r2SCAN gives half-Heusler ScPtSb a heat of formation of -1.3 eV atom⁻¹.